DFT results

[PBEsol] IrVO₅ in C2/c, #15, neutral Va(Ir) defect, 28 atoms per supercell, pure elements as reference (remark: doubtful): formation energy = 5.78 eV
[LDA] InAl3N4 in R3m: calculated smallest direct gap = 1.387 eV
[r2SCAN] Ga₂Fe₃ (101̄1) surface in R3̄m, #166, film thickness 16.7 Å: γ_surf = 1.63 J/m²
[PBEsol] TaMoSi, (010) film, about 12 Å thick ({100} on the underlying tetragonal axes), with Ti for the outermost Ta: work function Φ = 3.78 eV
[HSE06] BaPtZn3 in Cmc21: density of states within about 0.2 eV of the Fermi energy = 0.451 states/eV per atom
[r2SCAN] SnGe₃O₈ in C2/m, #12, substitutional vanadium on the germanium site (site 2 of 2), 1 in every 9 substituted: total magnetization of the cell = 1 μ_B, largest local spin magnetic moment μ_spin = 0.868 μ_B
[r2SCAN] Ti₃Hf₃Ge₂Si (101̄0) surface in P6̄2m, #189, film thickness 12.1 Å: density of states within about 0.2 eV of the Fermi energy = 0.832 states/eV per atom
[r²SCAN+rVV10] LaAsO₄ in I4₁/a, #88, Ge(As) defect, 1 in every 4 substituted: substitution energy = 1.39 eV